First-principles data

Crystal, Space group, Method, Curie–Weiss θ [K]
Ti5ZnIn2, I4/mmm, r²SCAN, -60
monoclinic Ba₂MnCrO₆, "C2/m, #12", r²SCAN, -201